compound; space group; case; theory; result
Al3Ba3Ga2; P63/mmc, #194; La on the Ba site (14-fold site), 1 out of 12; r²SCAN+SOC; density of states N(E) averaged over approximately EF ± 0.4 eV 0.396 states/eV per atom
Al2CdS3Se; P1, #1; neutral S on the Se site, 35-atom host supercell; N12; "calculated max. energy gap near EF 2.623 eV; calculated E_gap (HOMO-LUMO) 2.623 eV"